DFT results

When Pm-3m LaPb3(110) on F-43m SiC(110) is calculated with r2SCAN+rVV10 with HSE06 band edges (remark: this method failed a lab check: a barrier's change between two metals on one substrate), the electron Schottky barrier is 0.59 eV and the hole Schottky barrier is 1.63 eV.

When Ag on top of AlN(0001) is calculated with r2SCAN with HSE06 band edges (remark: this method failed its lab check), the electron Schottky barrier is 1.89 eV and the hole Schottky barrier is 3.72 eV.

As measured, Ru on TiO2 has a Schottky barrier for electrons of 0.6 eV (in air, 400 A thick Ru film; falls to zero in hydrogen). We ran r2SCAN+rVV10 with HSE06 band edges on Ru(0001) on TiO2(110) (brookite structure) and found that its electron Schottky barrier is 0.56 eV.

We ran r2SCAN with HSE06 band edges on Pd3B on top of O-terminated diamond(001) (remark: this method failed its lab check) and found that its electron Schottky barrier is 1.88 eV and its hole Schottky barrier is 3.42 eV.

When YIn on top of GaAs(001) is calculated with r2SCAN with HSE06 band edges (remark: this method failed its lab check), the electron Schottky barrier is 0.49 eV and the hole Schottky barrier is 0.74 eV.

When Pt(111) on WO3(001) (monoclinic tungsten trioxide structure) is calculated with r2SCAN+rVV10 with HSE06 band edges, the electron Schottky barrier is 0.36 eV.

We ran r2SCAN+rVV10 with HSE06 band edges on Ru(0001) deposited on CdTe(110) (remark: this method failed a lab check: a barrier's change between two metals on one substrate) and found that its electron Schottky barrier is -0.15 eV and its hole Schottky barrier is 1.44 eV.

When Ti5Si3 on top of Si(111), with interfacial Al is calculated with r2SCAN with HSE06 band edges (remark: this method failed its lab check), the electron Schottky barrier is 0.38 eV and the hole Schottky barrier is 0.74 eV.

We ran DFT-HSE06 on bismuth replacing germanium at the interface between NiGe(010) and Ge(001) (1.55·10¹⁴ at./cm²) (remark: an idealized interface; the same calculation in r2SCAN failed its lab check) and found that its ΦBn is 0.50 eV and its hole barrier height is 0.25 eV.

When chlorine interstitial at the MoSi2(110)/Si(001) interface (1.12·10¹⁴ at./cm²) is calculated with DFT-r2SCAN (remark: another sort of site lies lower; an idealized interface; this method failed its lab check), the ΦBn is 0.66 eV and the hole barrier height is 0.12 eV.

We ran r2SCAN+rVV10 with HSE06 band edges on AuZn(110) deposited on AgInTe2(110) (remark: this method failed a lab check: a barrier's change between two metals on one substrate) and found that its electron Schottky barrier is 0.17 eV and its hole Schottky barrier is 0.63 eV.

We ran r2SCAN+rVV10 with HSE06 band edges on Hf(0001) deposited on ZnSnP2(101) (remark: this method failed a lab check: a barrier's change between two metals on one substrate) and found that its electron Schottky barrier is 1.00 eV and its hole Schottky barrier is 0.71 eV.